Calculated properties

compound; symmetry; case; functional; result; measured
TaVO5; Pmc2_1, No. 26; -; GGA-PBEsol; "cell length a 3.417 angstrom; unit-cell parameter b 5.426 angstrom; c-axis length 11.78 angstrom"; -
beta-GaSe; P63/mmc; -; r2SCAN+D3(BJ); "cell length a 3.755 angstrom; c-axis length 16.10 angstrom"; a = 3.755, c = 15.94 Å (hexagonal)
Nb2MoCN2; P3m1, No. 156; -; r²SCAN; "cell length a 2.941 angstrom; c-axis length 8.593 angstrom"; -
AgZnIn; P3m1; Cd substituting for In, 1 in 9; r²SCAN; "cell length a 3.114 angstrom; c-axis length 6.745 angstrom; mean dopant-site bond length (CN = 12) 3.020 angstrom; volumetric strain based on volume per atom -0.717 %"; -
MgTiCuIn; -; (110) surface slab, film thickness ~11 Å; GGA-PBEsol; "cell length a 4.272 angstrom; unit-cell parameter b 7.548 angstrom; mean distance to the closest neighbouring atom 2.656 angstrom; distance between the outermost atomic planes 9.006 angstrom"; -
Hf2Si; I4/mcm, No. 140; substitutional In on the Si site (In_Si), 1 out of 8; r²SCAN; "cell length a 6.610 angstrom; c-axis length 5.218 angstrom; mean dopant-site bond length (CN = 10) 2.843 angstrom; volumetric strain based on volume per atom 2.528 %"; -
FeCr2Te4; C2/m, No. 12; substitutional Sb on the Te site (Sb_Te) (5-fold site), 1 out of 16; GGA-PBEsol; "cell length a 12.83 angstrom; unit-cell parameter b 3.924 angstrom; c-axis length 6.690 angstrom; mean dopant-site bond length (CN = 5) 2.691 angstrom; volumetric strain based on volume per atom -0.521 %"; -
Ti2Rh; I4/mmm, No. 139; substitutional Ca on the Rh site (Ca_Rh), 11.1% Ca doping; r²SCAN; "cell length a 3.085 angstrom; c-axis length 9.889 angstrom; mean dopant-site bond length (CN = 8) 2.785 angstrom; volumetric strain based on volume per atom 3.180 %"; -